Computed values

## trigonal GaIn3N3As (P3m1)
DFT-r2SCAN results
heat of formation: -0.05 eV atom⁻¹

## tetragonal ScHfGa (P4/nmm)
PET-MAD-S 1.6 (machine-learned potential) results
remark: without LO-TO splitting
highest Γ-point phonon frequency: 203 cm^-1